Simulation summary

SiO_ads → O_ads + Si_ads on the (10-11) surface of ruthenium was studied in optB88-vdW//rev-vdW-DF2 (remark: not checked against measurements), where its reaction energy E_rxn, non-interacting separate adsorbates equals -0.54 eV. The reaction Al(iBu)3 → Al(iBu)2* + iBu* (Al(iBu)3 = triisobutylaluminium) on bare Mo(110) (1.54 nm² cell) was studied in rev-vdW-DF2//r2SCAN+rVV10 (remark: not checked against measurements), where its reaction energy to the adsorbed products, relative to the separated reactants equals -3.26 eV. The reaction MoF6 → MoF5* + F* at a full inhibitor layer of acetylacetone (enol) (bound by Hacac → C5H7O2* + ½ H2; 2.7 per nm²) on pristine W(110) (slab cell with a surface area of 1.48 nm²) was studied in rev-vdW-DF2//r2SCAN+rVV10 (remark: not checked against measurements; the inhibitors move aside, over an unknown barrier), where its reaction energy to the adsorbed products, relative to the separated reactants equals -1.77 eV. the reaction Ir(cod)* → Ir* + cod* on Al/Ir-terminated IrAl(110) (cod: 1,5-cyclooctadiene) was studied in optB88-vdW//rev-vdW-DF2 (remark: this method puts whole depositions too far uphill), where its reaction energy E_rxn, non-interacting separate adsorbates equals 1.39 eV. Within r2SCAN+rVV10, the reaction Ru(tmm)(CO)3 → Ru(tmm)(CO)2* + CO* (Ru(tmm)(CO)3 = tricarbonyl(trimethylenemethane)ruthenium) on pristine Ir(111) (slab cell with a surface area of 1.02 nm²) (remark: not checked against measurements) is found to have a ΔE_rxn (separated reactants → adsorbed products, surface annealed) of -4.26 eV. Within optB88-vdW//rev-vdW-DF2, the reaction Al(C2H5)2(Cp)* → Al(C2H5)(Cp)* + C2H5* on Al/Ni-terminated NiAl(110) (remark: this method puts whole depositions too far uphill) is found to have a reaction energy E_rxn, non-interacting separate adsorbates of -0.07 eV. The reaction [C4H7O]* + MoF6 → F* + [C4H7O]MoF5* at a full inhibitor layer of butanal (bound by butanal → C4H7O* + ½ H2; 5.6 per nm²), less one molecule per cell, on pristine (100) surface of TiN (slab cell with a surface area of 1.78 nm²) was studied in optB88-vdW//r2SCAN+rVV10 (remark: not checked against measurements), where its reaction energy to the adsorbed products, relative to the separated reactants equals -2.11 eV. The reaction C-H* + RuO4 → C-(RuO4·H)* on amorphous SiO2 with Si-bound CH3 groups at an areal density of 4.1 nm⁻² (slab cell with a surface area of 1.45 nm²) was studied in r2SCAN+rVV10 (remark: not checked against measurements; may include the release of crowding strain; one patch of a glass that a learned potential made; the slab may have a lower form), where its ΔE_rxn (separated reactants → adsorbed products, surface annealed) equals -1.09 eV. SiH3Br* decomposition to SiH2Br* + H* on the Si termination of C49-TiSi2(021) in the a < c < b cell setting was studied in RPBE//rev-vdW-DF2 (remark: not checked against measurements), where its reaction energy E_rxn, non-interacting separate adsorbates equals -0.99 eV. Within RPBE//r2SCAN+rVV10, the etch step (*N)2SiF2 + H2O(g) → (*N)SiF2(OH) + *NH (H2O breaking the Si-N back bond; once the site has reacted with 1 HF) on amorphous Si3N4 with 4.3 F and 4.3 NH per nm² (at a site where one Si atom starts bonded to F at 1.58, F at 1.58, N at 1.73, N at 1.74 Å, 1.16 nm² cell) (remark: not checked against measurements; its edge-sharing tetrahedra may be unusually reactive; one patch of a glass that a learned potential made; one site of one small amorphous model; the surface is metastable, as it has a lower form) is found to have an energy change from the separated reactants to the product of -0.26 eV. the SiH3SiH_ads → SiH3_ads + SiH_ads step on the Ru/Si-terminated surface of CsCl-type RuSi(110) was studied in rev-vdW-DF2 (remark: not checked against measurements; a bond is so stretched that an adsorbate may be little more than its pieces), where its reaction energy E_rxn, non-interacting separate adsorbates equals 0.12 eV. Within r2SCAN+rVV10, the reaction [CH3S]* + Hf(NMe2)4 → NMe2* + [CH3S]Hf(NMe2)3 (Hf(NMe2)4 = tetrakis(dimethylamido)hafnium) at a full inhibitor layer of methanethiol (bound by MeSH + OH* → CH3S* + H2O; 3.3 per nm²), less one molecule per cell, on a-HfO2 slab with 6.7 surface OH per nm² (slab cell with a surface area of 1.19 nm²) (remark: not checked against measurements; in the adsorbed product the ligand only bridges to the surface; one patch of a glass that a learned potential made) is found to have a reaction energy to the adsorbed products, relative to the separated reactants of -1.07 eV. The reaction MoCl5 → MoCl4* + Cl* at a full inhibitor layer of acetic acid (bound by AcOH + OH* → C2H3O2* + H2O; 3.9 per nm²), less one molecule per cell, on a-Ta2O5 slab with 4.7 surface OH per nm² (slab cell with a surface area of 1.27 nm²) was studied in HSE06-D3(BJ)//r2SCAN+rVV10 (remark: not checked against measurements; in the adsorbed product the ligand only bridges to the surface; one patch of a glass that a learned potential made; the slab has a lower form), where its reaction energy to the adsorbed products, relative to the separated reactants equals -1.35 eV. Within optB88-vdW//rev-vdW-DF2, the surface reaction CCHC(O)CHCC_ads → CCHC(O)CHC_ads + C_ads over Rh(211) (remark: not checked against measurements) is found to have a reaction energy E_rxn, non-interacting separate adsorbates of -0.46 eV. the dissociation of adsorbed MoONCl into adsorbed MoON and Cl on Mo/N-terminated β-Mo2N(001) was studied in RPBE//rev-vdW-DF2 (remark: this method puts whole depositions too far uphill), where its reaction energy E_rxn, non-interacting separate adsorbates equals 0.63 eV. The etch step (*Si)2SiH2 + H(g) → (*Si)SiH3 + *Si• (H• breaking the Si-Si back bond; once the site has reacted with 1 H2) on (100)-oriented Si0.5Ge0.5 with a 2×1 surface whose dimer atoms each carry one H (at a site with one Si that starts bonded to H at 1.49, H at 1.49, Si at 2.35 and Si at 2.35 Å, whose 2.35 Å bond breaks, 1.22 nm² cell) was studied in HSE06-D3(BJ)//r2SCAN+rVV10 (remark: not checked against measurements; one random arrangement of the alloy), where its E_rxn (product minus isolated reactants) equals -1.02 eV. The reaction Ge-H* + GeCl4 → Ge-GeCl3* + HCl on Ge(100)-(2×1), with one H on each dimer atom (1.28 nm² cell) was studied in ωB97M-V//r2SCAN+rVV10 (remark: not checked against measurements), where its overall energy change of reaction from isolated reactants to isolated products equals -0.52 eV. Within r2SCAN+rVV10//rev-vdW-DF2, *SiH3Cl → *SiH2Cl + *H over Cu(111) (remark: not checked against measurements) is found to have a reaction energy E_rxn, non-interacting separate adsorbates of -0.47 eV. Within ωB97M-V//r2SCAN+rVV10, the reaction O-H* + (O)2AlCl* → (O)3Al* + HCl (later ligand exchange; following O-H* + AlCl3 → O-AlCl2* + HCl and then O-H* + O-AlCl2* → (O)2AlCl* + HCl; the grafted Al is bonded to two O and one OH of the surface) on hydroxylated α-Al2O3(0001), with 15.3 bridging OH per nm² (1.37 nm² cell) (remark: not checked against measurements) is found to have a reaction energy including product desorption of 2.11 eV. NH2* → NH* + H* on the Si-terminated (10-11) surface of hexagonal MoSi2 was studied in RPBE//rev-vdW-DF2 (remark: not checked against measurements), where its reaction energy E_rxn, non-interacting separate adsorbates equals 0.23 eV. Within optB88-vdW//r2SCAN+rVV10, the reaction Hf(NMe2)4 → Hf(NMe2)3* + NMe2* (Hf(NMe2)4 = tetrakis(dimethylamido)hafnium) at a full inhibitor layer of butanethiol (bound by BuSH + OH* → C4H9S* + H2O; 4.1 per nm²), less one molecule per cell, on amorphous MoO3 with 4.1 OH per nm² (a model of molybdenum's native oxide) (1.46 nm² cell) (remark: not checked against measurements; in the adsorbed product the ligand only bridges to the surface; one patch of a glass that a learned potential made) is found to have a reaction energy to the adsorbed products, relative to the separated reactants of -1.29 eV. Within rev-vdW-DF2 on r2SCAN+rVV10 geometries, the reaction Ta-N + HF → Ta-F + H-N of one molecule with one Ta-N bond in Ta3N5 in the amorphous state (one representative bond of length 2.16 Å between the attacked Ta (bound to 7 N) and the departing N (bound to 4 Ta, at 101°, 102° and 138° to the bond)) (remark: the same calculation in r2SCAN+rVV10 missed its lab check on reaction energies; a learned potential made the glass; other bonds change too; the search is unsure in glasses with a metal; the molecule falls apart with no barrier; the search may have missed a lower form) is found to have a ΔE_r with respect to the isolated gas molecule and the empty glass host (exothermic if < 0) of 0.62 eV. Within ωB97M-V//r2SCAN+rVV10, the reaction H* + H* → H2(g) (recombinative desorption) at two neighbouring top atoms (C-H and C-H) on H-covered 4H-SiC(000-1) (lateral cell area of 0.98 nm²) (remark: not checked against measurements) is found to have a reaction energy including product desorption of 4.63 eV. Cl atom transfer from adsorbed Nb(CH3)Cl2 to the Si-terminated NbSi2(10-12) surface, leaving Nb(CH3)Cl* was studied in rev-vdW-DF2 (remark: this method puts whole depositions too far uphill; the surface itself rearranges), where its reaction energy E_rxn, non-interacting separate adsorbates equals -0.02 eV.